First-principles data

orthorhombic Au2InSn (space group Pmmn) (input structure: Pmmn, No. 59) was studied in GGA-PBEsol, where its DOS within ~0.2 eV of E_F equals 0.324 states/eV per atom.
Within WC, monoclinic Y4SnWS2 (space group P2/m) is found to have a DOS within ~0.2 eV of E_F of 0.657 states/eV per atom.
Within OFR2, tetragonal SrPtCd6 (space group P4/mmm) (using the SrPtIn6 cell parameters) is found to have a DOS within ~0.2 eV of E_F of 0.535 states/eV per atom.
tetragonal PuNTe (space group P4/nmm) ((001) in-plane biaxial strain of +1%) was studied in DFT-LDA, where its DOS within ~0.2 eV of E_F equals 1.898 states/eV per atom, its spin polarization near the Fermi level equals 77.46 % and its maximum site-projected spin moment equals 3.346 μ_B.
Within GGA-PBEsol, orthorhombic ordered Ta0.75Nb0.25N (space group Imm2) is found to have a DOS within ~0.2 eV of E_F of 0.049 states/eV per atom.
Within BLYP, hexagonal Ti2Te (space group P63/mmc) is found to have a DOS within ~0.2 eV of E_F of 0.944 states/eV per atom.
monoclinic FeCo3Ni (space group P21/m) was studied in GGA-PBEsol, where its DOS within ~0.2 eV of E_F equals 0.954 states/eV per atom, its spin polarization near the Fermi level equals -66.60 % and its maximum site-projected spin moment equals 2.572 μ_B.
orthorhombic La2Ni3 (space group Cmce) was studied in GGA-PBEsol, where its DOS within ~0.2 eV of E_F equals 0.845 states/eV per atom.
tetragonal Ca2MgNi4Sn3 (space group P-4m2) was studied in GGA-PBEsol, where its DOS within ~0.2 eV of E_F equals 0.640 states/eV per atom.
L21 TiCu2Al ((111) in-plane biaxial strain of -2.4%) was studied in DFT-LDA, where its DOS within ~0.2 eV of E_F equals 0.424 states/eV per atom and its mean Fermi speed equals 4.923 10⁵ m/s.
rhombohedral Sr4RhAg3 (space group R-3m) (using the Ca4RhAg3 cell parameters) was studied in vdW-DF-C09, where its DOS within ~0.2 eV of E_F equals 0.484 states/eV per atom.
hexagonal MnSiN2 (space group P63/mmc) was studied in r2SCAN+SOC (remark: not the ground state), where its DOS within ~0.2 eV of E_F equals 0.113 states/eV per atom, its maximum site-projected spin moment equals 2.912 μ_B and its largest magnitude of the atomic orbital moment μ_L equals 0.011 μ_B.